Crystal, Case, Method, Remark, Result
activated complex for oxygen diffusion into the (0001) face of Ti5Si3 terminated by silicon and titanium, "the most weakly bound atom of an adsorbed layer of 4.2 O atoms/nm² (2 per cell), with the others left on the surface, between its most stable site up to 2.15 Å deep and that 2.15 to 4.3 Å deep", rev-vdW-DF2, -, "O vib. freq. (fixed host, lower of 2 modes ⊥ to path) 509 1/cm; wavenumber ν̃ of the higher of two localised O modes across the path in a static lattice 517 1/cm"
an extra O atom in amorphous W2C, "in one cell, at the most stable site, with nearby atoms W 2.08, W 2.14, W 2.14, W 2.15 Å away", DFT (r2SCAN), a learned potential made the glass, "wavenumber of the lowest of three localised oxygen modes in a rigid host 448 1/cm; ν_2 of O (fixed host, ν_1 ≤ ν_2 ≤ ν_3) 489 1/cm; vibrational frequency ν_max of O (highest of 3 modes, fixed host) 532 1/cm"
interstitial oxygen impurity just beneath the (111) face of palladium, "the most weakly bound atom of an adsorbed layer of 15.1 O atoms/nm² (9 per cell), with the others left on the surface, most stable site up to 2.15 Å deep", rev-vdW-DF2, "a host atom moved far off its site; metastable, as a structure with a displaced host atom lies over 1 eV lower", "wavenumber ν̃ of the lowest of three localised oxygen vibrations in a static lattice 404 1/cm; ν_mid(O) (middle of 3 modes, fixed host) 526 1/cm; vibrational wavenumber of O in the frozen host (highest of its three modes) 609 1/cm"